First-principles data

Formula	Symmetry	System	Method	E<sub>vac</sub> − E<sub>F</sub> [eV]
Sc<sub>4</sub>AgAlSi<sub>4</sub>	#83	(121) surface	r²SCAN	4.09
Mg<sub>5</sub>Pd<sub>2</sub>	#194	(0001) surface	r²SCAN	3.37
EuGdPd<sub>2</sub>P<sub>2</sub>	#194	(0001) surface	r²SCAN	1.95
PdAg<sub>2</sub>S	#63	(110) surface	RPBE	4.09
CaMg2Rh	Pnma	(001) surface	r²SCAN	3.26
NiAs-type PdTe	-	(21-30) surface	r²SCAN	4.88
Er<sub>2</sub>Zr<sub>3</sub>Sn<sub>4</sub>	#193	(11-22) surface	r²SCAN	3.88
Co2B	I4/mcm	(111) surface	r²SCAN	4.70
Sc<sub>4</sub>N	#15	(021) surface	r²SCAN+rVV10	3.39
Ti<sub>2</sub>V<sub>2</sub>C<sub>3</sub>	#12	(31-1) surface	PBEsol	4.21
KCu<sub>4</sub>S<sub>3</sub>	#123	(001) surface	r²SCAN	1.68
BaPdZn	P63/mmc	(11-24) surface	r²SCAN	2.67
Mg<sub>4</sub>CdTl<sub>3</sub>	#123	(103) surface	r²SCAN	3.82
KAu<sub>4</sub>Sn<sub>2</sub>	#120	(100) surface	r²SCAN	3.21
MgPd<sub>8</sub>H<sub>6</sub>	#2	(001) surface	r²SCAN	5.36
SbTe<sub>2</sub>	#164	(01-11) surface	r²SCAN+rVV10	4.76
Zr<sub>3</sub>Pd<sub>4</sub>	#148	(11-20) surface	r²SCAN	3.95
ScNb<sub>2</sub>Si<sub>2</sub>	#127	(310) surface	r²SCAN	3.89
pyrite-type RhTe<sub>2</sub>	-	(100) surface	r²SCAN+rVV10	4.61
UTaC<sub>2</sub>	#166	(10-14) surface	r²SCAN	2.92
BaTaO<sub>3</sub>	#221	(210) surface	r²SCAN	2.13
CuMg<sub>2</sub>IrO<sub>6</sub>	#14	(10-2) surface	r²SCAN	5.79
Hf<sub>3</sub>SnN	#63	(011) surface	r²SCAN	3.63
monoclinic Ta<sub>6</sub>S	-	(001) surface	r²SCAN	4.08
ThAl2	P6/mmm	(11-22) surface	r²SCAN	3.84
Au<sub>2</sub>Cd<sub>3</sub>	#164	(11-20) surface	r²SCAN	4.30
CaMgPt2P2	Pmc21	(120) surface	r²SCAN	4.06
BaMg<sub>4</sub>Si<sub>3</sub>	#123	(112) surface	PBEsol	3.70
Ti<sub>6</sub>ON<sub>2</sub>	#136	(103) surface	r²SCAN+rVV10	3.21
Fe<sub>5</sub>Sn	#12	(111) surface	r²SCAN	4.16
Zr<sub>3</sub>InS	#63	(130) surface	r²SCAN+rVV10	3.99
HfTiRe	#129	(001) surface	r²SCAN	3.68